DFT results

## Cu2ZnBr4 [P-42m]
PET-OMat-S+D3(BJ) (machine-learned potential) results
volume: 24.4 Å³/atom

## Ag2Al2S3O [C2]
MACE-MPA-0 (machine-learned potential) results
volume: 21.0 Å³/atom

## Hg3Se2Te [P31m]
MACE-MPA-0 (machine-learned potential) results
volume: 33.0 Å³/atom

## HfTi2S3Se3 [Cm]
rev-vdW-DF2 results
volume: 21.3 Å³/atom

## W4Rh5Zn [P4/mmm]
PET-MAD-S 1.6 (machine-learned potential) results
volume: 14.4 Å³/atom

## NbCoGe [Pnma]
SevenNet-l3i5 (machine-learned potential) results
volume: 14.3 Å³/atom

## Ta2TiNb3Pt2 [C2]
PBEsol results
volume: 16.6 Å³/atom

## BiSbSe2Cl2 [Pm]
HSE06+D3(BJ) results
volume: 27.9 Å³/atom

## LaInZnTeSe2 [Pm]
MACE-MPA-0 (machine-learned potential) results
volume: 33.0 Å³/atom

## TlCuHfS3 [Cmcm]
PBEsol results
volume: 20.4 Å³/atom

## Sr2FeRuO6 [Fm-3m]
PBEsol results
remark: doubtful
volume: 11.6 Å³/atom

## Pt2Sn2MoWS12 [C2]
r2SCAN+rVV10 results
volume: 21.1 Å³/atom

## Pd3As2 [Ibam]
PET-MAD-S 1.6 (machine-learned potential) results
volume: 16.6 Å³/atom

## Fe6Mn2Co [R-3]
MEAM (force field) results
volume: 11.8 Å³/atom

## Nb2Ni [I4/mcm]
PBEsol results
volume: 15.2 Å³/atom

## Mg3Al2SiO8 [Cm]
HSE06 results
volume: 9.9 Å³/atom

## ScNbO4 [I41/a]
SevenNet-0 (machine-learned potential) results
volume: 11.4 Å³/atom

## CaNb2IrPt [Fmm2]
r2SCAN results
volume: 21.0 Å³/atom

## RbClF [I4/mmm]
HSE06 results
volume: 25.7 Å³/atom

## Pb4STe3 [P-1]
r2SCAN results
volume: 32.6 Å³/atom

## Fr6H2BrF3 [Cm]
PET-MAD-S 1.6 (machine-learned potential) results
volume: 33.3 Å³/atom

## RaCaScSbO6 [F-43m]
PET-MAD-S 1.6 (machine-learned potential) results
volume: 13.6 Å³/atom

## KBaSb [P63/mmc]
r2SCAN results
volume: 39.1 Å³/atom

## Pb2TeS [Pmmm]
r2SCAN+rVV10 results
volume: 30.2 Å³/atom

## LiSr4Ta2NbO12 [I4/mmm]
PBEsol results
volume: 12.8 Å³/atom

## Pd3InSn [C2/m]
r2SCAN results
volume: 17.2 Å³/atom

## hexagonal Pd2Ge
PBEsol results
volume: 14.7 Å³/atom

## MgLaAu2Zn2 [C2/m]
PBEsol results
volume: 19.9 Å³/atom

## V5InB2 [Immm]
MACE-MPA-0 (machine-learned potential) results
volume: 12.9 Å³/atom

## Pb2HfNbO6 [Fm-3m]
r2SCAN results
volume: 13.7 Å³/atom

## La3PtCu [C2/m]
r2SCAN results
volume: 28.3 Å³/atom

## MoOICl3 [P1]
rev-vdW-DF2 results
volume: 24.9 Å³/atom